DFT results

## gas-phase dissociation AlMe2(NEt2)⁺ → AlMe(NEt2)⁺ + CH3
ωB97M-V//ωB97X-D3(BJ) results
remark: not checked against measurements
reaction energy for dissociation at 0 K: 1.83 eV

## InGaZnO₄ (amorphous, low density, 5.53 g/cm³), In atom (bonded to 6 O at 2.09 to 2.41 Å), undefected host, quenched structure no. 4
r²SCAN with semicore states results
remark: such values missed their lab check, which had only other elements; a learned potential made the glass
C_Q (e²qQ/h) of ¹¹⁵In: -161 MHz

## amorphous SiO₂ with 4.1 OH/nm², reaction [C2H3O2]* + Ru(EtCp)2 → EtCp* + [C2H3O2]Ru(EtCp) (Ru(EtCp)2 = bis(ethylcyclopentadienyl)ruthenium) at a full inhibitor layer of acetic acid (bound by AcOH + OH* → C2H3O2* + H2O; 3.4 per nm²), less one molecule per cell,, 1.45 nm² surface unit cell, gas-phase pressure of 10 Pa
transition-state theory on HSE06-D3(BJ)//r²SCAN+rVV10 results
remark: not checked against measurements; from a constrained structure, not a true saddle; one patch of a glass that a learned potential made; the slab has a lower form; with estimated vibrations
lg(k/s⁻¹) for the reaction starting from the adsorbed state, 250 °C: -21.4

## gaseous AsH(OH)⁻, singlet, anion of: hydrido(hydroxo)arsenic
ωB97X-D3(BJ) results
zero point energy (ZPE): 0.536 eV

## an isolated pair of neutral Be and Sn atoms, lowest electronic state found, relative to the separate atoms
scalar-relativistic ωB97M-V results
remark: not checked against measurements
V(r = 0.125 Å): 9143.2 eV
V(r = 0.15 Å): 6664.7 eV
V(r = 0.2 Å): 3959.2 eV
V(r = 0.25 Å): 2515.9 eV
V(r = 0.3 Å): 1660.4 eV
V(r = 0.35 Å): 1138.9 eV

## orthorhombic Pca2_1 HfO₂ with La and Gd on 6.25% and 6.25% of the cation sites and compensating V_O on 3.12% of the O sites, stress-free, one Hf₂₈La₂Gd₂O₆₂ SQS, homogeneous ferroelectric reversal, oxygen shifting across the cation planes via the Pbcm phase
r²SCAN+rVV10 results
mean anion travel with respect to the cation sublattice: 0.780 Å
anion effective charge Z_eff averaged over its displacement: -2.01 e

## initially unpassivated copper (111) surface with fluorine adsorbed to an areal density of 18.2 atoms/nm², removal of one surface atom as CuF(g), cell area 0.66 nm²
r²SCAN+rVV10 results
remark: not checked against measurements; a rebuilt layer, which a real surface needn't reach; an upper bound
minimum removal energy over the sites sampled, any ligands coming from the surface: 3.72 eV

## an O vacancy near the interface of amorphous Al2O3 on amorphous In3GaZn2O8, 2.0 Å into the amorphous Al2O3 from interface 1, at a site bonded to 2 Al + 1 In
HSE06 results
remark: one site in one model; shallow levels aren't counted; a nearby site is lower; a lower state of another sort isn't counted; a lower structure may be missing
thermodynamically stable charge state for all Fermi levels in the gap of amorphous In₃GaZn₂O₈: 2 e

## Ir_Mo in MoSi₂(112) (tetragonal, Si-terminated, site depth 1.1 Å)
rev-vdW-DF2 results
remark: this method missed its lab check on pure metals
E_f(Ir_Mo) with respect to solid Ir and Mo: -0.21 eV
segregation energy relative to the equivalent site 5.0 Å below the surface (negative if this site is favored): -0.66 eV

## Si dangling bond with three C neighbors and an added F atom near the 4H-SiC(11̄00)/SiO₂ interface, 0.4 Å into the 4H-SiC from interface 2
HSE06 results
remark: one site in one model; a nearby site is lower; a lower state of another sort isn't counted; the site was built around H, so may be tight; a lower structure may be missing; not checked against measurements
E_bind of F (isolated-atom reference, positive = stable against loss of the atom), same charge 0 with and without the atom: 6.18 eV

## baddeleyite-type hafnium oxide, N-H pair (N(O)–Hᵢ), O site, CN = 3 (Hf), d_avg = 2.08 Å, M = 1 μB (q = +1), 0 μB (q = 0)
r2SCAN results
remark: one charge is never the lowest (negative U); this method missed its lab check
E(+/0) - E_VBM: 0.54 eV
E_CBM - E(+/0): 4.05 eV

## SrTiO₃ (perovskite, 8 f.u. cell, 5 Sn in place of Ti), P1, one SQS, σij = 0, pseudocubic frame with a ≤ b ≤ c
r²SCAN+rVV10 results
remark: this method missed its lab check; the cell is polar, so this may be a frozen ferroelectric's response; its symmetry isn't settled; omits the quantum motion that keeps real SrTiO3 non-polar
polar soft-mode frequency ωSM along a: 215 1/cm
soft phonon frequency for polarization along b: 95 1/cm
soft phonon frequency for polarization along c: 240 1/cm
fractional soft-mode contribution to ε_ion along a: 0.14
soft-mode fraction of the ionic dielectric tensor component ε_ion,bb: 0.10
soft-mode dielectric strength normalised to the sum over all polar phonons (E ∥ c): 0.09